| Compound | Space group | System | Method | Remark | Result |
|---|---|---|---|---|---|
| (101)-oriented alpha-cristobalite SiO2 with 4.9 Q3 Si-OH surface sites per nm² | - | band of the symmetric C-H stretch of CH3 bonded to O (3 modes per cell) at the reacting site before the step O-Hf(OMe)3* + H2O → O-Hf(OH)(OMe)2* + MeOH (earlier: Hf(OMe)4 monomer binds at O-H and loses OMe as MeOH), 1.6 nm² supercell | rev-vdW-DF2 | - | mean length of the stretching bonds 1.104 Å |
| cluster of 5 Rh atoms on the bare IrO2(110) surface | - | unreacted adsorbed state | GGA-PBEsol | the same calculation in r2SCAN+rVV10 missed its lab check; the thin slab distorts | energy of the heaped or upright form less the flat-lying form -0.87 eV |
| hydroxylated monoclinic HfO2(-111), with 2.3 terminal OH and 2.3 bridging OH per nm² | - | O atom (bonded to C; one of 3 alike) of intact adsorbed dicobalt hexacarbonyl tert-butylacetylene, coverage 0.76 per nm² | r²SCAN ΔSCF on r²SCAN+rVV10 geometries | not checked against measurements | initial-state part of the O 1s shift (relative to O bonded to C in gaseous CCTBA) 0.64 eV |
| single Bi atom adsorbed at an A-type, square-microfaceted step of Ir(111) | - | - | transition-state theory on r²SCAN+rVV10 | this method missed its lab check on barriers | rate per path of descending the step by a hop (25 °C) 7.2e+08 s⁻¹; rate per path of descending the step by a hop (100 °C) 3.2e+09 s⁻¹; rate per path of descending the step by a hop (250 °C) 1.8e+10 s⁻¹; rate per path of descending the step by a hop (400 °C) 4.6e+10 s⁻¹ |
| rutile TiO2 | P42/mnm | Ga on Ti's site, net spin 1 μB at charge 0 and 0 μB at charge -1 | HSE | depends on the cell's size; such energies were too low in their lab check | vertical emission energy if radiative (electron capture at charge 0) 1.68 eV |
| boundary diffusion of B in hcp Ru along the (11-22)[1-100] symmetric tilt boundary | - | - | RPBE | the same calculation in r2SCAN missed its lab check | energy of the substitutional B above the most stable state of B there 1.91 eV; energy of the interstitial B above the most stable state of B there 0.00 eV |
| AlN (aluminum nitride) | - | C-vacancy pair (C_{N}–V_{N}), q = +3, point group Cs | r²SCAN | - | mean distance from C to 2 Al neighbours (for the defect's C) 1.910 Å; net spin moment 1 μB |
| Ge (germanium) | - | As-Bi pair (As_{Ge}–Bi_{Ge}), M_tot = 1 μ_B at q = +1, M_tot = 0 μ_B at q = 0 | HSE | one charge is never the lowest (negative U); it has rearranged away from the named sites; the carrier changes its orbital on the way; one vibration describes it poorly; such barriers missed their lab check, and real ones can be far lower | classical capture barrier from the configuration-coordinate curves (hole capture at charge 0) 0.13 eV |
| P(CH3)3 adsorbed on the Al/Cu-terminated (001) surface of η2-CuAl, indexed with b < c < a | - | - | r²SCAN+rVV10//rev-vdW-DF2 | the same calculation in rev-vdW-DF2 missed its lab check on binding energies | harmonic free energy of adsorption at 10 Pa (200 °C) -0.28 eV; harmonic free energy of adsorption at 10 Pa (300 °C) -0.04 eV; harmonic free energy of adsorption at 10 Pa (400 °C) 0.20 eV |
| amorphous In-Ga-Zn oxide (In:Ga:Zn = 5:1:3) | - | In atom (bonded to 5 O; 3.87 Å from the defect) at interstitial H (charge -1; as H on metal; nearest metals Zn at 1.7 Å, In at 1.9 Å, Zn at 2.5 Å, Ga at 2.9 Å and In at 3.2 Å) | r²SCAN | such values missed their lab check, which had only other elements; a learned potential made the glass; usually not the lowest form at this charge | quadrupole coupling C_Q of ¹¹⁵In 247 MHz; field-gradient asymmetry η 0.69 |
| amorphous In-Ga-O with In:Ga = 3:1 | - | O atom (bonded to 1 In and 2 Ga; 3.76 Å from the defect) at interstitial H (charge -1; as a hydroxyl; nearest metals In at 2.5 Å, Ga at 2.7 Å, In at 2.8 Å, In at 2.8 Å and In at 3.1 Å) | LAK on r²SCAN geometries | such values missed their lab check; a learned potential made the glass; metals trap two of the electrons, and in HSE06 such forms are almost never as stable as charge +1 | quadrupole coupling C_Q of ¹⁷O 4.39 MHz |
| bare α-Al2O3(0001) | - | reaction Ta(NtBu)(NEt2)3 → Ta(NtBu)(NEt2)2* + NEt2* (dissociative adsorption), 1.37 nm² surface cell | rev-vdW-DF2//r²SCAN+rVV10 | r2SCAN+rVV10 missed its lab check on barriers | activation barrier (from the adsorbed state) 0.62 eV; transition-state energy (relative to the separated reactants) -3.15 eV; reverse barrier 0.09 eV |
| TiAlN2 | #141 | Rh diffusing by the vacancy mechanism, ordered alloy, substitutional on the N site, paired with a N vacancy | r²SCAN | this method missed its lab check; diffusion in real samples may be far faster | activation energy of diffusion with equilibrium vacancies (against N2) 6.89 eV |
| amorphous In-Ga-Zn oxide (In:Ga:Zn = 4:1:1) | - | O atom (of a hydroxyl; neighbours Zn at 2.10 Å (which has 4 O), In at 2.25 Å (5 O), In at 2.28 Å (6 O); H at 0.973 Å; 0.97 Å from the defect) at interstitial H (charge -1; as a hydroxyl; nearest metals Zn at 2.3 Å, In at 2.6 Å, In at 2.6 Å, Zn at 2.9 Å and In at 3.0 Å) | HSE06 on r²SCAN geometries | such values missed their lab check; a learned potential made the glass; it may ionize in a larger cell; metals trap two of the electrons, and in HSE06 such forms are almost never as stable as charge +1 | quadrupole coupling C_Q of ¹⁷O -6.21 MHz; field-gradient asymmetry η 0.39 |
| GaN (gallium nitride) | - | B-Fe pair (B_{Ga}–Fe_{Ga}), charge +1, spin 3, about C1 symmetry, nucleus: Ga with 4 N at 1.93 to 1.94 Å, 4.49 Å from the atom with the most spin | HSE | a state with opposed spins is lower; not HSE06's ground state | quadrupole coupling eQVzz/h of ⁶⁹Ga 12.5 MHz; field-gradient asymmetry η 0.07; net spin on the atom (in its Voronoi cell) -0.005 electrons; net s spin on the atom (in its PAW sphere) -0.006 electrons; net p spin on the atom (in its PAW sphere) -0.011 electrons; net d spin on the atom (in its PAW sphere) 0.009 electrons |
| rutile tin dioxide | #136 | Mg replacing Sn (Mg_{Sn}), M_tot = 2 μ_B at q = 0, M_tot = 1 μ_B at q = -1 | HSE | - | transition level above valence band (0/-1) 0.94 eV; transition level below conduction band (0/-1) 1.92 eV |